r²SCAN+rVV10 predicts that Ba$_{2}$Cd$_{2}$Sb$_{3}$ (C2/m) has an effective mass of electrons of 0.25 mₑ.

r²SCAN+rVV10 gives C$_{28}$H$_{24}$CoN$_{4}$O$_{10}$ (P-1) an effective mass of electrons of 4.60 mₑ.

r²SCAN+rVV10 gives CsPbI$_{2}$Br (I4/mcm) an effective mass of electrons of 0.28 mₑ.

r²SCAN+U predicts that CsRb2Mo3F12 (R-3m) has an effective mass of electrons of 2.70 mₑ.

r²SCAN+rVV10 gives C$_{14}$H$_{11}$N$_{3}$O$_{4}$ (P2$_{1}$) an effective mass of electrons of 5.70 mₑ.

DFT-r2SCAN gives Li$_{2}$CaUSe$_{4}$ (P2/m) an effective mass of electrons of 3.10 mₑ.

r²SCAN+rVV10 gives Sr$_{2}$GeSe$_{2}$S$_{2}$ (P2$_{1}$/m) an effective mass of electrons of 0.69 mₑ.

r²SCAN+rVV10 predicts that ZrBr$_{2}$ (R3m) has an effective mass of electrons of 0.69 mₑ.

r²SCAN+U gives CoCu<sub>2</sub>HoRa<sub>2</sub>O<sub>7</sub> (Pmmm) an effective mass of electrons of 0.68 mₑ.

DFT-r2SCAN gives Sr$_{2}$PtHfO$_{6}$ (C2/m) an effective mass of electrons of 0.55 mₑ.

r²SCAN+rVV10 predicts that C$_{8}$H$_{14}$ClN$_{3}$O$_{4}$S (P2$_{1}$) has an effective mass of electrons of 47.00 mₑ.

r²SCAN+rVV10 gives C$_{3}$H$_{12}$Ag$_{2}$Br$_{2}$N$_{6}$S$_{3}$ (P2/c) an effective mass of electrons of 0.74 mₑ.

r²SCAN+rVV10 predicts that C10H10Br4MnN2 (C2/c) has an effective mass of electrons of 14.00 mₑ.

r²SCAN+U gives Ra$_{2}$MnF$_{6}$ (P-3m1) an effective mass of electrons of 0.41 mₑ.

r²SCAN+rVV10 gives Cs$_{2}$OsCl$_{4}$F$_{2}$ (I4/mmm) an effective mass of electrons of 41.00 mₑ.

HSE06 with spin–orbit coupling predicts that TiSnS4 (C2/m) has an effective mass of electrons of 0.50 mₑ.

r²SCAN+U gives NiAu$_{2}$InO$_{6}$ (C2/c) an effective mass of electrons of 6.20 mₑ.

r²SCAN+U gives Ca$_{2}$CoAlO$_{5}$ (P1) an effective mass of electrons of 2.20 mₑ.

DFT-r2SCAN gives VSbO$_{5}$ (C2/c) an effective mass of electrons of 1.30 mₑ.

DFT-HSE06 predicts that cubic BaVO$_{3}$ has an effective mass of electrons of 0.53 mₑ.

r²SCAN+rVV10 predicts that K$_{2}$PdBr$_{4}$ (P4/mmm) has an effective mass of electrons of 0.79 mₑ.

r²SCAN+rVV10 predicts that C4H5N3BrCl (P-1) has an effective mass of electrons of 5.80 mₑ.

r²SCAN+U gives FeNpO4 (P21/c) an effective mass of electrons of 2.80 mₑ.

r²SCAN+rVV10 predicts that C$_{18}$H$_{32}$CdN$_{6}$O$_{6}$S$_{2}$ (P-1) has an effective mass of electrons of 13.00 mₑ.

r²SCAN+rVV10 predicts that C$_{4}$H$_{4}$N$_{6}$O$_{2}$ (P2$_{1}$/c) has an effective mass of electrons of 2.80 mₑ.

DFT-r2SCAN gives LiPtInO$_{4}$ (Imma) an effective mass of electrons of 0.66 mₑ.

DFT-r2SCAN predicts that Bi$_{2}$MgMnS$_{4}$Cl$_{2}$ (C2/m) has an effective mass of electrons of 0.59 mₑ.

DFT-r2SCAN predicts that LiMnSnS4 (Imma) has an effective mass of electrons of 0.61 mₑ.

r²SCAN+rVV10 gives Tl$_{3}$PbCl$_{5}$ (P4$_{1}$) an effective mass of electrons of 0.88 mₑ.

r²SCAN+rVV10 predicts that Cs$_{3}$Na$_{2}$I$_{3}$Br$_{2}$ (I4/mmm) has an effective mass of electrons of 0.36 mₑ.

r²SCAN+rVV10 predicts that AgBiTe$_{2}$ (Pnma) has an effective mass of electrons of 0.14 mₑ.

r²SCAN+rVV10 gives MgScInTe$_{3}$ (Cmcm) an effective mass of electrons of 0.76 mₑ.